Calculated properties

Formula  Method  Remark  Film material's bulk k-value (static, out-of-plane)  Bulk electronic dielectric constant of the film material normal to the interface
film of hexagonal BN (0001) on cubic Ir (111)  r²SCAN+rVV10  this method missed its lab check  3.34  2.77